{"formula": "H diffusion along the Σ13 (320)[001] symmetric tilt grain boundary in fcc Cu", "xc": "r2SCAN meta-GGA", "remark": "this method missed its lab check", "interstitial H migration energy along [001] [eV]": 0.22, "interstitial H migration energy along [2-30] [eV]": 0.62}